formula	system	theory	remark	¹⁷O quadrupole coupling C_Q (eQV_zz/h) [MHz]
a-InGaZnO4 (cooling rate 3 K/ps)	O atom (bonded to 1 In and 2 Ga; 2.62 Å from the defect) at an O vacancy holding one H (charge -1; as H on metal; the missing O was bonded to 3 In; nearest metals In at 1.9 Å, In at 1.9 Å, In at 2.0 Å, Zn at 2.9 Å and Ga at 3.5 Å)	HSE06 on r²SCAN geometries	such values missed their lab check; a learned potential made the glass; metals trap two of the electrons, and in HSE06 such forms are almost never as stable as charge +1; includes a lasting rearrangement of the glass	5.54